Computed values

[rev-vdW-DF2] Sr₃CaPd₄Cu₂Ge₆ [Cm, monoclinic] (remark: doubtful: it includes the strain energy of another functional's geometry): energy of mixing from Ca2Pd2CuGe3 and Sr2Pd2CuGe3 in the Amm2 structure = 1.025 meV/atom